DFT results

Task: estimate the r2SCAN meta-GGA result for K2CdCr2O8·2H2O in No. 2 (for T = 300 K).
Answer: frequency below which heat is carried in 100 nm grains (50%) 49 cm-1 and frequency below which heat is carried in 100 nm grains (90%) 151 cm-1

Task: estimate the r2SCAN meta-GGA result for ZrVP in No. 62.
Answer: phonon-limited resistivity at 300 K 43.0 μΩ cm